DFT results

* low-cristobalite SiO2(101) carrying 4.9 single (non-geminal) silanols per nm², reaction Ru(tmm)(CO)3 → Ru(tmm)(CO)2* + CO (Ru(tmm)(CO)3 = tricarbonyl(trimethylenemethane)ruthenium) at a full inhibitor layer of (dimethylamino)trimethylsilane (bound by SiMe3(NMe2) + H* → SiC3H9* + C2H7N; 2.5 per nm²), less one molecule per cell,, 1.63 nm² cell, gas at 10 Pa: transition-state theory on rev-vdW-DF2//r2SCAN+rVV10 (remark: not checked against measurements; with estimated vibrations) log10 of the rate constant of the reaction from the adsorbed state in s⁻¹ (250 °C) -4.3
* bare c-TaN(100) (distorted), reaction [C4H9O3P]H* + MoCl5 → [C4H9O3P]MoCl4* + HCl at a full inhibitor layer of butylphosphonic acid (bound by BuPO3H2 → PC4H10O3* + ½ H2; 5.2 per nm²), less one molecule per cell,, 1.54 nm² cell: rev-vdW-DF2//r2SCAN+rVV10 (remark: not checked against measurements; a structure isn't fully relaxed; from a constrained structure, not a true saddle; its electronic state is in doubt; the ideal slab's distortion is peculiar to this cell; the reference layer relaxed to a lower form; the true top may be higher) transition-state energy (relative to the separated reactants) 0.72 eV
* bare ruthenium(0001), reaction Hf(NMe2)4 → C8H23HfN4* + H* (by C-H scission; Hf(NMe2)4 = tetrakis(dimethylamido)hafnium) at a full inhibitor layer of diethyl disulfide (bound by Et2S2 → 2 C2H5S*; 2.5 per nm²), less one molecule per cell,, 1.57 nm² cell: r2SCAN+rVV10 (remark: an unconfirmed saddle) reacting C-H distance at the transition state 1.59 Å, reacting H-Ru distance at the transition state 2.06 Å, reacting C-Ru distance at the transition state 2.43 Å
* AlN(0001), with NH2 on three in four of the top Al atoms and NH3 on the rest, carrying the product of N-H* + Ru(acac)2(CO)2 → N-Ru(acac)(CO)2* + Hacac, reaction Ru(acac)(CO)2* + H2 → RuH(CO)2* + Hacac, 1.00 nm² cell: optB88-vdW//r2SCAN+rVV10 (remark: not checked against measurements; the polar slab has an unscreened field; the precursor's own reaction is doubtful) reaction energy (from the separated reactants to the adsorbed products) -0.44 eV, reaction energy (from the separated reactants to the separated products) 0.54 eV, desorption energy of the gaseous product 0.98 eV
* a-Al2O3 with an OH site density of 7.2 sites/nm², reaction GeCl4 → GeCl3* + Cl* (with one of the surface's OH pulled off it and onto the Ge, so that the unit has no bond to the surface), 1.11 nm² cell: HSE06-D3(BJ)//r2SCAN+rVV10 (remark: r2SCAN+rVV10 missed its lab check on barriers; a lower path may exist; includes a surface proton's move; one patch of a glass that a learned potential made; the saddle may be that of another motion; the slab has a lower form) activation barrier (from the adsorbed state) 0.91 eV
* bare W-terminated WC(0001), reaction HfCl4 → HfCl3* + Cl* at a full inhibitor layer of aniline (bound by aniline → C6H6N* + ½ H2; 3.4 per nm²), less one molecule per cell,, 0.88 nm² cell: r2SCAN+rVV10 (remark: not checked against measurements; the layer has a lower form) reaction energy (from the separated reactants to the adsorbed products) -2.61 eV
* bare Pt(111), H2O adsorbed on a full inhibitor layer of bis(dimethylamino)dimethylsilane (bound by SiMe2(NMe2)2 → SiC6H17N2* + ½ H2; 1.2 per nm²), 1.67 nm² cell, gas at 10 Pa: transition-state theory on rev-vdW-DF2//r2SCAN+rVV10 (remark: r2SCAN+rVV10 missed its lab check on layers' densities and losses) log10 of the equilibrium fractional coverage by the intact molecule, ignoring reactions (250 °C) -5.8
* clean TiN(100) surface, reaction RuO4 → RuO3* + O* at a full inhibitor layer of 1,2,4-triazole (bound by triazole → C2H2N3* + ½ H2; 5.6 per nm²), 1.78 nm² cell, gas at 10 Pa: transition-state theory on rev-vdW-DF2//r2SCAN+rVV10 (remark: not checked against measurements; from a constrained structure, not a true saddle; the top may be a constrained point on the way into the layer; with estimated vibrations) log10 of the rate constant of the reaction from the adsorbed state in s⁻¹ (250 °C) -4.6, log10 of the reverse rate constant in s⁻¹ (250 °C) -6.7, log10 of the reaction probability per collision (250 °C) -17.3
* bare copper(111), RuO4 adsorbed on a full inhibitor layer of butyl(dimethylamino)dimethylsilane (bound by SiMe2(nBu)(NMe2) → SiC8H20N* + ½ H2; 1.3 per nm²), less one molecule per cell,, 1.48 nm² cell: optB88-vdW//r2SCAN+rVV10 (remark: not checked against measurements; a better pose may have been missed) molecular adsorption energy (negative if bound) -2.95 eV
* Cu2O(100) with 5.6 bridging OH per nm² (a model of copper's native oxide), carrying the product of O-H* + MoO2(acac)2 → O-MoO2(acac)* + Hacac, reaction MoO2(acac)* + H2 → MoHO(OH)(acac)*, 1.43 nm² cell, gas at 10 Pa: transition-state theory on r2SCAN+rVV10 (remark: not checked against measurements; the precursor's own reaction is doubtful; the product can fall back, so it assumes a further step that takes 1 s; with estimated vibrations) log10 of the net rate per site in s⁻¹, ignoring competing reactions (150 °C) -15.2, log10 of the net rate per site in s⁻¹, ignoring competing reactions (250 °C) -14.4, log10 of the net rate per site in s⁻¹, ignoring competing reactions (350 °C) -13.9, log10 of the net rate per site in s⁻¹, ignoring competing reactions (450 °C) -13.6
* amorphous MoO3, OH coverage 4.1 nm⁻² (native MoOx model), reaction Ru(tmm)(CO)3 → Ru(tmm)(CO)2* + CO (Ru(tmm)(CO)3 = tricarbonyl(trimethylenemethane)ruthenium) at a full inhibitor layer of ethanol (bound by EtOH + OH* → C2H5O* + H2O; 3.4 per nm²), 1.46 nm² cell: r2SCAN+rVV10 (remark: not checked against measurements; from a constrained structure, not a true saddle; one patch of a glass that a learned potential made) transition-state energy (relative to the separated reactants) 1.09 eV, activation barrier (from the adsorbed state) 1.81 eV, shift of the transition-state energy by the inhibitor (inhibited less uninhibited surface, each at its best site) 0.30 eV
* HfO2 (amorphous, bare surface), Mo(CO)6 adsorbed, 1.19 nm² cell, gas at 10 Pa: transition-state theory on HSE06-D3(BJ)//r2SCAN+rVV10 (remark: not checked against measurements; one patch of a glass that a learned potential made) log10 of the equilibrium fractional coverage by the intact molecule, ignoring reactions (250 °C) -2.8
* bare molybdenum(110), reaction [C6H5N]H* + InCp → [C6H5N]In* + CpH (InCp = (cyclopentadienyl)indium) at a full inhibitor layer of aniline (bound by aniline → C6H6N* + ½ H2; 2.6 per nm²), 1.54 nm² cell, gas at 10 Pa: transition-state theory on rev-vdW-DF2//r2SCAN+rVV10 (remark: not checked against measurements; an unconfirmed saddle; with estimated vibrations) log10 of the net rate per site in s⁻¹, ignoring competing reactions (150 °C) -12.9, log10 of the net rate per site in s⁻¹, ignoring competing reactions (250 °C) -10.5, log10 of the net rate per site in s⁻¹, ignoring competing reactions (350 °C) -8.8
* silicon (100)-(2×1) surface in which every dimer carries one NH2 group and one hydrogen atom (NH2 always on the same side of the row), (cyclopentadienyl)tris(dimethylamido)hafnium adsorbed, 1.18 nm² cell: rev-vdW-DF2//r2SCAN+rVV10 (remark: not checked against measurements) molecular adsorption energy (negative if bound) -0.66 eV
* bare rhodium(111), reaction Ru(EtCp)2 → C14H17Ru* + H* (by C-H scission; Ru(EtCp)2 = bis(ethylcyclopentadienyl)ruthenium), 0.99 nm² cell, gas at 10 Pa: transition-state theory on r2SCAN+rVV10 (remark: this method missed its lab check on sticking probabilities; a higher saddle may lie on the way; crowded by its periodic images; r2SCAN+rVV10's magnetism here may be an artefact; the adsorbed molecule has a nearly broken bond; with estimated vibrations) Arrhenius activation energy of the reaction from the adsorbed state (250 °C) 0.75 eV, log10 of the prefactor of the reaction from the adsorbed state in s⁻¹ (250 °C) 13.2, log10 of the rate constant of the reaction from the adsorbed state in s⁻¹ (250 °C) 6.0
* disordered RuO2 layer on Ru(0001), with 3.8 OH per nm² (a model of ruthenium's native oxide), H2 adsorbed on a full inhibitor layer of acetylacetone (enol) (bound by Hacac + OH* → C5H7O2* + H2O; 2.5 per nm²), 1.57 nm² cell: r2SCAN+rVV10 (remark: this method missed its lab check on layers' densities and losses; one patch of a glass that a learned potential made) molecular adsorption energy (negative if bound) -0.10 eV